{"formula": "free-standing Hf0.5Zr0.5O2 slab (parent phase: non-polar orthorhombic Pbcn, orientation: (100), cation layers: 4)", "case": "4.9 x 5.7 x 5.2 Å reference cell for hkl, interleaved Hf and Zr planes, uncovered surfaces", "xc": "PBEsol on r²SCAN+rVV10 geometries", "remark": "not checked against measurements; it may have no barrier to the lower form; only metastable", "surface energy γ (mean of both faces) [J/m^2]": 1.9, "energy with respect to the bulk monoclinic (P21/c) phase [meV per cation]": 1005.0, "magnitude of the vacuum potential step across the slab [eV]": 0.00}